Calculated properties

TaCuBr2F [Pmmm] by r2SCAN (remark: doubtful: a missing or small moment may come from starting with too little spin, or none) => density of electronic states g(E) within roughly 0.2 eV on either side of the Fermi level 0.520 states/eV per atom
intermetallic Al2Cu [P-3m1] by PBE => density of electronic states g(E) within roughly 0.2 eV on either side of the Fermi level 0.226 states/eV per atom, mean carrier speed at the Fermi energy 10.52 10⁵ m/s